At the r²SCAN+rVV10 level, Pm-3m ScPt3(110) on Fm-3m CdO(100) shows a shortest film–substrate distance of 2.01 angstrom and a dipole-induced potential shift at the interface of -0.02 eV.

At the r²SCAN+rVV10 level, Rh(100) on Ba2NF(10-14) shows a shortest film–substrate distance of 1.94 angstrom and a dipole-induced potential shift at the interface of 3.65 eV.

At the r²SCAN+rVV10 level, a W(110)/Sr-ended orthorhombic perovskite-structured SrHfO3(010) stack (remark: this method failed a lab check: a work of adhesion's change between two substrates) shows an ideal work of separation of 1.21 J m-2, an interfacial work of adhesion (bounded above by 2γ of the metal) of 1.21 J m-2 and an equilibrium contact angle of 134 degrees.

At the r²SCAN+rVV10 level, CuGaTe2(110) on CdSnP2(110) shows a work of separation W_sep of 1.36 J m-2, a shortest cross-interface distance d_min of 2.22 angstrom and a dipole-induced energy shift at the interface of -0.12 eV.

At the r²SCAN+rVV10 level, FeP2(101) on BaMoO4(001) shows an ideal work of separation of 0.75 J m-2, a shortest film–substrate distance of 2.06 angstrom and a dipole-induced potential shift at the interface of 0.89 eV.

According to r²SCAN+rVV10, Ir2P(111) on WSe2(0001) has a shortest film–substrate distance of 2.61 angstrom and a dipole-induced potential shift at the interface of 0.57 eV.

According to HSE06 with spin–orbit coupling, the AlGaSb (Al fraction 0.875)–InGaSb (In fraction 0.1875) heterointerface (substrate: InP0.5625Sb0.4375(001)) has a conduction band offset of the second layer with respect to the first layer of -0.639 eV, a valence band offset of the first layer with respect to the second layer of -0.435 eV, a calculated bandgap of the first layer of 1.463 eV and a calculated bandgap of the second layer of 0.389 eV.

According to r²SCAN+rVV10, Zr2Si(211) on YInO3(11-20) (remark: this method failed a lab check: work of separation) has an ideal work of separation of 2.34 J m-2.